Computed values

an O vacancy with added Se near the interface of amorphous SiO2 on amorphous InGaZnO4 (model 2), 0.5 Å into the amorphous InGaZnO4 from interface 1
functional: HISS
remark: one site in one model; includes a wider rearrangement of the stack; the same calculation in HSE06 missed its lab check
trap energy ET − EV for the +2/0 transition, with respect to the a-InGaZnO₄ valence band: 2.15 eV